When Tl2ZnBr4 [P21] is calculated with GGA-PBE, the calculated band gap is 3.5 eV.